Simulation summary

| formula | system | method | remark | mixing enthalpy ΔH_mix with respect to In2SeS and In2SeTe in the same 2D structure [meV/atom] |
|---|---|---|---|---|
| In8Se4Te3S | 2D sheet | DFT-HSE06 | doubtful: it includes the strain energy of another functional's geometry | -2.018 |